First-principles data

[DFT-r2SCAN] Cu2ZnGeS3Te in Cm: theoretical minimum direct band gap = 0.437 eV